First-principles data

monoclinic Nb2CoPd3 in #5 was studied in DFT (PBEsol), where its mean Pd–neighbor distance (12 nearest neighbors) equals 2.748 Å and its mean Co–neighbor distance (12 nearest neighbors) equals 2.739 Å.
Within DFT (PBEsol), monoclinic Pt8Pd3Au in #12 is found to have a mean Pd–neighbor distance (12 nearest neighbors) of 2.771 Å and a mean Au–neighbor distance (12 nearest neighbors) of 2.779 Å.
orthorhombic Co2Pd3Pt3 in #69 was studied in r2SCAN meta-GGA, where its mean Pd–neighbor distance (12 nearest neighbors) equals 2.727 Å.
Within DFT (PBEsol), orthorhombic PdRh3Co6 in #38 is found to have a mean Pd–neighbor distance (12 nearest neighbors) of 2.636 Å.